DFT results

amorphous Si3N4 with 4.3 NH2 and 4.3 NH per nm², reaction N-H* + MoO2Cl2 → N-MoO2Cl* + HCl at a full inhibitor layer of 2,2,6,6-tetramethyl-3,5-heptanedione (enol) (bound by Hthd + NH2* → C11H19O2* + NH3; 1.7 per nm²), 1.16 nm² cell, gas at 10 Pa
functional: transition-state theory on optB88-vdW//r2SCAN+rVV10
remark: not checked against measurements; from a constrained structure, not a true saddle; its edge-sharing tetrahedra may be unusually reactive; one patch of a glass that a learned potential made; the slab has a lower form; with estimated vibrations
Arrhenius activation energy of the reaction from the adsorbed state at 400 °C: 1.72 eV
decadic logarithm of the rate coefficient in s⁻¹ for reaction out of the adsorbed state at 400 °C: -0.5
lg of the reactive collision probability at the surface at 400 °C: -14.1